DFT results

formula; space group; case; method; longest center-to-vertex distance in the Pd coordination polyhedron [Å]; relative change in the (001) interplanar spacing [%]
PdNi3Si4; Pm; biaxial ε_∥ = +1.5%, (001) plane; GGA-PBEsol; 2.770; -1.431
PdNiSi2; P2_1/m; biaxial ε_∥ = +2%, (001) plane; GGA-PBE; 2.864; -2.040